First-principles data

With WC, we obtain for Sn substituting for Zr in a sheet of Hf3Zr2Se10 (1 in 4) an ionization potential of 5.72 eV.
With DFT-PBEsol, we obtain for a free-standing 2D crystal of BiSbSeTe2 an ionization potential of 5.14 eV.
Calculations on a (110) slab of Al3As2P (space group Cmc2_1, #36) (film thickness 11.9 Å) with TASK yield an ionization potential of 5.90 eV.
With hybrid DFT (HSE06), we obtain for a (11-20) slab of LiO2Ta (space group P6_3/mmc, #194) (film thickness 7.2 Å) an ionization potential of 3.22 eV.
With DFT (LDA), we obtain for a (11-20) slab of CaSn2Te3 (space group P-3m1, #164) (film thickness 11.1 Å) an ionization potential of 4.52 eV.
Calculations on the (010) surface of RuBiSb (space group P21/c) (13.6 Å film) with hybrid DFT (HSE06) yield an ionization potential of 4.72 eV.
Calculations on a sheet of AsSe2 (space group C2/m) (2 layers) with HISS+SOC (remark: doubtful) yield an ionization potential of 5.37 eV.
With DFT (LDA), we obtain for a (010) slab of HNSr (space group Pnma, #62) (film thickness 5.8 Å) an ionization potential of 2.35 eV.